Calculated properties

Compound, Symmetry, Case, Method, Remark, Result
Cu₂FeSiTe₄, "Fmm2, No. 42", -1.6% biaxial strain in the (001) plane, SevenNet-0 (machine-learned potential), -, E_strain 1.786 meV atom⁻¹; avg. in-plane stress (+ = tension) -0.704 GPa
Si₂GeSn, "P-4m2, No. 115", -2% biaxial strain in the (001) plane, LDA, -, E_strain 7.850 meV atom⁻¹; avg. in-plane stress (+ = tension) -2.729 GPa
CsCl-type LaHg, Pm-3m, +3% biaxial strain in the (001) plane, r²SCAN, doubtful, E_strain 6.767 meV atom⁻¹
ZnSiN₂, "P3m1, No. 156", +1% uniaxial strain along [0001], WC, -, E_strain 1.065 meV atom⁻¹; uniaxial stress (tension positive) 3.555 GPa
zinc-blende ZnSe, F-43m, "+2% uniaxial strain along [111], other dimensions held", MACE-MPA-0 (machine-learned potential), -, E_strain 3.103 meV atom⁻¹; uniaxial stress (tension positive) 2.062 GPa
AlTaO₄, "Cmmm, No. 65", -1% biaxial strain in the (100) plane, GGA-PBE, -, E_strain 4.186 meV atom⁻¹; avg. in-plane stress (+ = tension) -6.013 GPa
TaP, "I4₁md, No. 109", +3.38% shear strain between [100] and [001], PET-OMAD-S (machine-learned potential), -, E_strain 5.782 meV atom⁻¹; shearing stress (τ) 3.580 GPa
Mg4ZnO5, R-3m, -1.5% biaxial strain in the (10-10) plane, SevenNet-l3i5+D3(BJ) (machine-learned potential), -, E_strain 4.489 meV atom⁻¹; avg. in-plane stress (+ = tension) -5.239 GPa
ZrSnS₄, -, "free-standing 2D crystal, -0.5% biaxial strain in its plane", PET-OMat-S (machine-learned potential), -, E_strain 0.497 meV atom⁻¹; average in-plane stress (tensile positive) -0.404 N/m
TaNbRu₆, "P4/mmm, No. 123", -0.75% uniaxial strain along [100], PET-OMat-S (machine-learned potential), -, E_strain 0.533 meV atom⁻¹; uniaxial stress (tension positive) -1.514 GPa
Bi2TaSbO8, Cm, -0.75% biaxial strain in the (010) plane, SevenNet-0 (machine-learned potential), -, E_strain 0.675 meV atom⁻¹; avg. in-plane stress (+ = tension) -1.026 GPa
Ba₂NF, "P-3m1, No. 164", +3% biaxial strain in the (0001) plane, CHGNet 0.3.0 (machine-learned potential), -, E_strain 8.683 meV atom⁻¹; avg. in-plane stress (+ = tension) 1.783 GPa
Co7Pd3, P3m1, +0.5% uniaxial strain along [1-100], MEAM (force field), -, E_strain 0.214 meV atom⁻¹; uniaxial stress (tension positive) 1.108 GPa
Al₃As₂Sb, "Imm2, No. 44", "+2.4% uniaxial strain along [100], other dimensions held", GGA-PBEsol, -, E_strain 5.027 meV atom⁻¹; uniaxial stress (tension positive) 2.693 GPa
CoPdCu, "P-3m1, No. 164", "+1.5% biaxial strain in the (0001) plane, other dimensions held", EAM (force field), -, E_strain 6.315 meV atom⁻¹; avg. in-plane stress (+ = tension) 5.109 GPa
MoTe₂, -, "free-standing 2D crystal, +2.4% uniaxial strain along a shortest lattice vector", Stillinger-Weber (force field), -, "E_strain 5.174 meV atom⁻¹; σ_2D (uniaxial, tensile positive) 1.855 N/m"
RuNiGe₄, "R-3m, No. 166", +1% biaxial strain in the (11-20) plane, SevenNet-0 (machine-learned potential), -, E_strain 0.866 meV atom⁻¹; avg. in-plane stress (+ = tension) 0.808 GPa
Ba₂TiSnO₆, "P4/mmm, No. 123", -1.6% biaxial strain in the (100) plane, rigid-ion Morse (force field), -, E_strain 5.942 meV atom⁻¹; avg. in-plane stress (+ = tension) -4.558 GPa
NbVO₅, "Cm, No. 8", -2.4% biaxial strain in the (001) plane, PET-MAD-S 1.6 (machine-learned potential), -, E_strain 13.46 meV atom⁻¹; avg. in-plane stress (+ = tension) -6.388 GPa
Au3Cu3Sn2, P-6m2, +2% biaxial strain in the (0001) plane, PET-OMat-S (machine-learned potential), -, E_strain 2.339 meV atom⁻¹; avg. in-plane stress (+ = tension) 0.992 GPa
Ni, -, +0.8% uniaxial strain along [001], MACE-MPA-0 (machine-learned potential), -, E_strain 0.340 meV atom⁻¹; uniaxial stress (tension positive) 1.262 GPa
ZrPtS₄, "P2/m, No. 10", "-3% biaxial strain in the (100) plane, other dimensions held", PBE+D3(BJ), -, E_strain 19.57 meV atom⁻¹; avg. in-plane stress (+ = tension) -5.352 GPa
LaNbSe₄, "I4₁/a, No. 88", -1% biaxial strain in the (001) plane, PET-MAD-S 1.6 (machine-learned potential), -, E_strain 1.341 meV atom⁻¹; avg. in-plane stress (+ = tension) -0.758 GPa
tetragonal SrC₂, -, "+3% uniaxial strain along [110], other dimensions held", PBEsol+D4, -, E_strain 4.904 meV atom⁻¹; uniaxial stress (tension positive) 2.703 GPa